1. BiAuO2 in C2/m, monoclinic: MACE-MPA-0 (machine-learned potential) (remark: without LO-TO splitting) top zone-centre optical mode 507 cm^-1
2. MgCd2S3 in P-3m1: PET-MAD-S 1.6 (machine-learned potential) V/N 19.4 Å^3/atom